Calculated properties

DFT (r2SCAN) run on ordered Hf0.25Zr0.75O2 [P422] finished: 50th-percentile optical transition energy = 8.809 eV
rVV10 run on Li7TaO6 [R3] (remark: doubtful: it includes the strain energy of another functional's geometry) finished: ΔHf = -2.4 eV/atom